Computed values

SrScAs in #129 by HSE06 => electronic density of states near the Fermi level (within about 0.2 eV) 0.489 states/eV per atom
CdHfO3 in R3c by QSGW => calculated electronic band gap 4.90 eV
NiPtF6 in #148, biaxial ε∥ = +1.5%, (10-10) plane by B1WC => max. atomic spin moment ms 1.761 Bohr magnetons
Hf3Al2B4 in #155, uniaxial strain ∥ [1-100]: -1.6% by r2SCAN => cell volume per atom 12.3 Å3/atom